We ran DFT-r2SCAN on an interstitial H defect in the near-interface region of a SiO<sub>2</sub>/4H-SiC(1-100) stack (z = 5.6 Å into a-SiO<sub>2</sub> (z = 0 at interface 2), nearest bonded atoms 1 O at q = +1 and 1 O at q = -1) (remark: one site in one model; a metastable level in HSE06; the H stays a proton, with its electrons on the stack's own atoms; the same calculation in HSE06 missed its lab check) and found that its Fermi level above the 4H-SiC VBM at which charge states +1 and 0 have equal formation energy is 2.24 eV.
When V_O+F near the 4H-SiC(0001)/Al<sub>2</sub>O<sub>3</sub> interface (0.8 Å from interface 1 on the amorphous Al<sub>2</sub>O<sub>3</sub> side, Si-face (0001) 4H-SiC/Al<sub>2</sub>O<sub>3</sub> interface) is calculated with HISS (remark: one site in one model; a metastable level in HSE06; includes a wider rearrangement of the stack; the same calculation in HSE06 missed its lab check), the Fermi level above the 4H-SiC VBM at which charge states 0 and -1 have equal formation energy is 2.61 eV.